Simulation summary

| Compound | System | Method | Remark | Result |
|---|---|---|---|---|
| α-cristobalite SiO2(101) with 4.9 Si-CH3 per nm² | surface O atom (bonded to 2 Si, and to Al of the adsorbate; 1.5 Å below the adsorbate-free surface's top heavy atom) beside intact adsorbed AlCl3, coverage 0.61 per nm² | r2SCAN ΔSCF on r2SCAN+rVV10 geometries | its lab check passed, but had no case like this | oxygen 1s ionisation energy referred to the adsorbate-free surface's vacuum level after calibration against a single measured line 538.32 eV; binding energy offset of the oxygen 1s photoemission peak from the substrate's own peak 1.50 eV; initial-state contribution to the O 1s core-level shift relative to the substrate peak 1.77 eV; final-state component of the O 1s CLS (referenced to the substrate line) -0.27 eV |
| bare amorphous InGaZnO4 | surface O atom (bonded to Zn, and to Ta of the adsorbate; 0.3 Å below the adsorbate-free surface's top heavy atom) beside the adsorbed product of the step Ta(NMe2)5 → Ta(NMe2)4* + NMe2*, coverage 0.86 per nm² | HSE06 ΔSCF on r2SCAN+rVV10 geometries | its lab check passed, but had no case like this; one small patch, and a learned potential made the glass; the product may have lower forms | oxygen 1s ionisation energy referred to the adsorbate-free surface's vacuum level after calibration against a single measured line 535.69 eV; binding energy offset of the oxygen 1s photoemission peak from the substrate's own peak -0.36 eV |
| amorphous Al2O3 with 7.2 OH per nm² | surface O atom (bonded to H and 2 Al; donating an H bond to O; 3.4 Å below the adsorbate-free surface's top heavy atom) beside reacted HF (split into F (on Al) and H (on O)), coverage 0.90 per nm² | r2SCAN ΔSCF on r2SCAN+rVV10 geometries | its lab check passed, but had no case like this; one small patch, and a learned potential made the glass; the surface is metastable, as it has a lower form; other products may be lower | oxygen 1s ionisation energy referred to the adsorbate-free surface's vacuum level after calibration against a single measured line 537.07 eV; binding energy offset of the oxygen 1s photoemission peak from the substrate's own peak 1.04 eV; initial-state contribution to the O 1s core-level shift relative to the substrate peak 0.49 eV; final-state component of the O 1s CLS (referenced to the substrate line) 0.55 eV |
| amorphous HfO2 surface at a coverage of 6.7 OH per nm² | surface O atom (bonded to 3 Hf, and to Hf of the adsorbate; 3.6 Å below the adsorbate-free surface's top heavy atom; one of 2 alike) beside intact adsorbed Hf(OMe)4, surface coverage 0.84 nm⁻² | PBEsol ΔSCF on r2SCAN+rVV10 geometries | its lab check passed, but had no case like this; one small patch, and a learned potential made the glass | oxygen 1s ionisation energy referred to the adsorbate-free surface's vacuum level after calibration against a single measured line 534.87 eV; binding energy offset of the oxygen 1s photoemission peak from the substrate's own peak 0.36 eV |
| clean CoSi2(111) with the surface stacking sequence Si/Co/Si | O atom (bonded to S) of intact adsorbed SOCl2, surface coverage 0.91 nm⁻² | PBEsol ΔSCF on r2SCAN+rVV10 geometries | its lab check passed, but had no case like this; at best metastable, as a reacted form is lower | O 1s core-level binding energy relative to EF (calibrated against one experimental peak) 530.77 eV |
| Mo(110) surface with a 1/2 ML (2×1) oxygen overlayer in threefold sites | O atom (in C5MoO5; bonded to C; 3.4 Å above the adsorbate-free surface's top heavy atom) of reacted Mo(CO)6 (split into C5MoO5 (on Mo and O) and CO (on Mo)), surface coverage 0.89 nm⁻² | PBEsol ΔSCF on r2SCAN+rVV10 geometries | its lab check passed, but had no case like this; other products may be lower | O 1s core-level binding energy relative to EF (calibrated against one experimental peak) 532.63 eV |
| adsorbate-free W(110) | O atom (in CH3O2S; bonded to S, and to W of the surface; one of 2 alike) of reacted MeSO3H (split into CH3O2S (on W) and OH (on W)), surface coverage 0.88 nm⁻² | RPBE ΔSCF on r2SCAN+rVV10 geometries | its lab check passed, but had no case like this; other products may be lower | O 1s core-level binding energy relative to EF (calibrated against one experimental peak) 531.37 eV |
| pristine anatase TiO2(001) | surface O atom (bonded to 2 Ti; level with the surface's top heavy atom; one of 9 alike) | r2SCAN ΔSCF on r2SCAN+rVV10 geometries | the real surface's full reconstruction is left out | oxygen 1s ionisation energy referred to the vacuum level and calibrated against one measured line 534.50 eV; binding energy offset of the oxygen 1s photoemission peak from the substrate's own peak -0.62 eV; initial-state contribution to the O 1s core-level shift relative to the substrate peak -0.70 eV; final-state component of the O 1s CLS (referenced to the substrate line) 0.08 eV |
| adsorbate-free Ru(0001) | O atom (in CO; bonded to C) of reacted W(CO)6 (split into C5O5W (on Ru) and CO (on Ru)), surface coverage 0.99 nm⁻² | PBEsol ΔSCF on r2SCAN+rVV10 geometries | its lab check passed, but had no case like this; other products may be lower | O 1s core-level binding energy relative to EF (calibrated against one experimental peak) 530.42 eV |
| amorphous SiO2 capacitor with TaN(001) electrodes and 4.0 excess O atoms per nm² | O atom (bonded to 2 Si at 1.64 to 1.66 Å with an angle of 134°; 5.3 Å into the amorphous SiO2 from the electrode's outer plane) in a stack | PBEsol ΔSCF on r2SCAN geometries | atoms' shifts narrowly missed their lab check; one small model of the interface; the oxide's binding energies are probably too high | O 1s core-level binding energy referenced to EF and calibrated against one experimental peak 532.46 eV |
| Si(100)-(2×1) with every dimer capped by one OH and one H, the OH groups aligned on one side of the row | surface O atom (bonded to H and Si, and to Hf of the adsorbate; level with the adsorbate-free surface's top heavy atom; one of 2 alike) beside intact adsorbed HfF4, surface coverage 0.85 nm⁻² | PBEsol ΔSCF on r2SCAN+rVV10 geometries | its lab check passed, but had no case like this | oxygen 1s ionisation energy referred to the adsorbate-free surface's vacuum level after calibration against a single measured line 537.37 eV |
| (100)-oriented Si0.5Ge0.5 in the 2×1 dimer reconstruction with one chemisorbed H at every dimer atom | O atom (in CH3O2; bonded to H and C) of reacted HCOOH (turned into CH3O2 (with H from the slab, on Si)), surface coverage 0.82 nm⁻² | r2SCAN ΔSCF on r2SCAN+rVV10 geometries | one random arrangement of the alloy; other products may be lower | oxygen 1s ionisation energy referred to the adsorbate-free surface's vacuum level after calibration against a single measured line 537.45 eV |